First-principles data

According to r2SCAN+rVV10, GeSe5SnSr2 [Cmc21] has a mean atoms-in-molecules (AIM) basin volume for Sr of 19.3 Å3, a mean atoms-in-molecules (AIM) basin volume for Sn of 22.9 Å3, a mean atoms-in-molecules (AIM) basin volume for Ge of 16.5 Å3 and a mean atoms-in-molecules (AIM) basin volume for Se of 33.5 Å3.

At the r2SCAN+U level, Ba2CaPuO6 [C2/m] shows a mean atoms-in-molecules (AIM) basin volume for Ba of 23.8 Å3, a mean atoms-in-molecules (AIM) basin volume for Ca of 11.3 Å3, a mean atoms-in-molecules (AIM) basin volume for Pu of 13.4 Å3 and a mean atoms-in-molecules (AIM) basin volume for O of 14.8 Å3.

At the DFT-r2SCAN level, B5H2K3O10 [Fdd2] shows a mean atoms-in-molecules (AIM) basin volume for K of 20.4 Å3, a mean atoms-in-molecules (AIM) basin volume for H of 1.1 Å3, a mean atoms-in-molecules (AIM) basin volume for B of 1.6 Å3 and a mean atoms-in-molecules (AIM) basin volume for O of 18.2 Å3.

At the r2SCAN+rVV10 level, N2Sr4Te [Cmcm] shows a mean atoms-in-molecules (AIM) basin volume for Sr of 20.5 Å3, a mean atoms-in-molecules (AIM) basin volume for N of 24.4 Å3 and a mean atoms-in-molecules (AIM) basin volume for Te of 47.2 Å3.

According to DFT-r2SCAN, the Ta-Nb-W compound TaNb2W [F-43m] has a mean atoms-in-molecules (AIM) basin volume for Ta of 16.8 Å3, a mean atoms-in-molecules (AIM) basin volume for Nb of 15.8 Å3 and a mean atoms-in-molecules (AIM) basin volume for W of 21.0 Å3.

At the DFT-r2SCAN level, iron vanadium sulfide (Fe2VS4) [Cm] shows a mean atoms-in-molecules (AIM) basin volume for Fe of 9.9 Å3, a mean atoms-in-molecules (AIM) basin volume for V of 9.5 Å3 and a mean atoms-in-molecules (AIM) basin volume for S of 21.6 Å3.

According to DFT-r2SCAN, zirconium manganese silicide (Zr4Mn4Si7) [I4/mmm] has a mean atoms-in-molecules (AIM) basin volume for Zr of 14.1 Å3, a mean atoms-in-molecules (AIM) basin volume for Mn of 11.6 Å3 and a mean atoms-in-molecules (AIM) basin volume for Si of 17.0 Å3.

At the r2SCAN+U+rVV10 level, TlCoIrCl6 [C2] shows a mean atoms-in-molecules (AIM) basin volume for Tl of 33.2 Å3, a mean atoms-in-molecules (AIM) basin volume for Co of 10.6 Å3, a mean atoms-in-molecules (AIM) basin volume for Ir of 14.8 Å3 and a mean atoms-in-molecules (AIM) basin volume for Cl of 27.7 Å3.

At the r2SCAN+rVV10 level, C14H10Cl4FeO2S7 [P-1] shows a mean atoms-in-molecules (AIM) basin volume for Fe of 11.1 Å3, a mean atoms-in-molecules (AIM) basin volume for H of 6.3 Å3, a mean atoms-in-molecules (AIM) basin volume for C of 9.2 Å3, a mean atoms-in-molecules (AIM) basin volume for O of 14.4 Å3, a mean atoms-in-molecules (AIM) basin volume for S of 23.6 Å3 and a mean atoms-in-molecules (AIM) basin volume for Cl of 33.2 Å3.

At the r2SCAN+U level, Ba4InPu3O12 [P-1] shows a mean atoms-in-molecules (AIM) basin volume for Ba of 23.8 Å3, a mean atoms-in-molecules (AIM) basin volume for In of 11.9 Å3, a mean atoms-in-molecules (AIM) basin volume for Pu of 15.1 Å3 and a mean atoms-in-molecules (AIM) basin volume for O of 14.5 Å3.

At the DFT-r2SCAN level, the Hf-Nb-Sn compound Hf3Nb3Sn2 [R32] shows a mean atoms-in-molecules (AIM) basin volume for Hf of 16.9 Å3, a mean atoms-in-molecules (AIM) basin volume for Nb of 19.8 Å3 and a mean atoms-in-molecules (AIM) basin volume for Sn of 25.4 Å3.

At the DFT-r2SCAN level, MnNi2Ge3 [Cmmm] shows a mean atoms-in-molecules (AIM) basin volume for Mn of 10.9 Å3, a mean atoms-in-molecules (AIM) basin volume for Ni of 11.7 Å3 and a mean atoms-in-molecules (AIM) basin volume for Ge of 17.8 Å3.

At the r2SCAN+rVV10 level, formic acid (CH2O2) [Pna21] shows a mean atoms-in-molecules (AIM) basin volume for C of 5.8 Å3, a mean atoms-in-molecules (AIM) basin volume for H of 3.4 Å3 and a mean atoms-in-molecules (AIM) basin volume for O of 16.3 Å3.

According to DFT-r2SCAN, Ag3ZnF7 [Cm] has a mean atoms-in-molecules (AIM) basin volume for Ag of 16.5 Å3, a mean atoms-in-molecules (AIM) basin volume for Zn of 8.8 Å3 and a mean atoms-in-molecules (AIM) basin volume for F of 13.0 Å3.

At the r2SCAN+rVV10 level, the Ba-Pt-Bi compound Ba4Pt2Bi5 [P2/m] shows a mean atoms-in-molecules (AIM) basin volume for Ba of 28.7 Å3, a mean atoms-in-molecules (AIM) basin volume for Pt of 30.3 Å3 and a mean atoms-in-molecules (AIM) basin volume for Bi of 40.1 Å3.

According to DFT-r2SCAN, potassium lithium silver chloride (KLi4Ag3Cl12) [Im-3] has a mean atoms-in-molecules (AIM) basin volume for K of 20.8 Å3, a mean atoms-in-molecules (AIM) basin volume for Li of 3.6 Å3, a mean atoms-in-molecules (AIM) basin volume for Ag of 18.1 Å3 and a mean atoms-in-molecules (AIM) basin volume for Cl of 28.1 Å3.

At the r2SCAN+U level, magnesium cobalt tin oxide (Mg30CoSnO32) [P4/mmm] shows a mean atoms-in-molecules (AIM) basin volume for Mg of 4.5 Å3, a mean atoms-in-molecules (AIM) basin volume for Co of 8.8 Å3, a mean atoms-in-molecules (AIM) basin volume for Sn of 14.7 Å3 and a mean atoms-in-molecules (AIM) basin volume for O of 14.2 Å3.

According to r2SCAN+U, LaCoAsO6 [C2] has a mean atoms-in-molecules (AIM) basin volume for La of 18.9 Å3, a mean atoms-in-molecules (AIM) basin volume for Co of 6.7 Å3, a mean atoms-in-molecules (AIM) basin volume for As of 5.8 Å3 and a mean atoms-in-molecules (AIM) basin volume for O of 12.8 Å3.

At the DFT-r2SCAN level, the Pd-Pt-Cu compound Pd5PtCu6 [Cmmm] shows a mean atoms-in-molecules (AIM) basin volume for Pd of 15.5 Å3, a mean atoms-in-molecules (AIM) basin volume for Pt of 17.6 Å3 and a mean atoms-in-molecules (AIM) basin volume for Cu of 10.7 Å3.

At the r2SCAN+rVV10 level, cadmium aluminum iodide (CdAlI4) [P-1] shows a mean atoms-in-molecules (AIM) basin volume for Cd of 28.1 Å3, a mean atoms-in-molecules (AIM) basin volume for Al of 6.7 Å3 and a mean atoms-in-molecules (AIM) basin volume for I of 49.4 Å3.

At the DFT-r2SCAN level, the Pd-Pt-Sn compound Pd2Pt4Sn [P1] shows a mean atoms-in-molecules (AIM) basin volume for Pd of 14.7 Å3, a mean atoms-in-molecules (AIM) basin volume for Pt of 16.8 Å3 and a mean atoms-in-molecules (AIM) basin volume for Sn of 13.7 Å3.

According to r2SCAN+U, La3Cr2CmV2O12 [Pmm2] has a mean atoms-in-molecules (AIM) basin volume for La of 17.4 Å3, a mean atoms-in-molecules (AIM) basin volume for Cr of 7.2 Å3, an average QTAIM atomic volume of Cm of 16.7 Å3, a mean atoms-in-molecules (AIM) basin volume for V of 7.3 Å3 and a mean atoms-in-molecules (AIM) basin volume for O of 11.5 Å3.

At the r2SCAN+U level, LiTl3Cr2Cl9 [P-3m1] shows a mean atoms-in-molecules (AIM) basin volume for Li of 3.6 Å3, a mean atoms-in-molecules (AIM) basin volume for Tl of 30.0 Å3, a mean atoms-in-molecules (AIM) basin volume for Cr of 10.0 Å3 and a mean atoms-in-molecules (AIM) basin volume for Cl of 27.3 Å3.

At the r2SCAN+rVV10 level, FeIn2SeTe3 [P1] shows a mean atoms-in-molecules (AIM) basin volume for Fe of 16.3 Å3, a mean atoms-in-molecules (AIM) basin volume for In of 23.5 Å3, a mean atoms-in-molecules (AIM) basin volume for Te of 41.5 Å3 and a mean atoms-in-molecules (AIM) basin volume for Se of 34.9 Å3.